Calculated properties

WMoS$_{2}$Se$_{2}$ (P$\bar{6}$m2), +1% biaxial strain in (0001), no Poisson relaxation by PBE+D3(BJ) (remark: doubtful) -> static dielectric constant 13.5